Simulation summary

LAK ΔSCF on r2SCAN geometries gives a Zn atom (neighbours O at 1.97, 1.97 and 2.02 Å; H at 1.64 Å; nearest metal Zn at 3.10 Å; 1.64 Å from the defect) at interstitial H (charge -1; as H on metal; nearest metals Zn at 1.6 Å, In at 2.0 Å, Ga at 2.9 Å, Ga at 3.1 Å and In at 3.3 Å) in low-density amorphous InGaZnO$_{4}$ (5.24 g/cm³) (remark: not checked against measurements; a learned potential made the glass; usually not the lowest form at this charge; without the cell's charged background, about 0.2 eV higher per unit of positive charge) a core-level Zn 2p binding-energy shift (relative to its element's mean in the defect-free film) of -0.28 eV.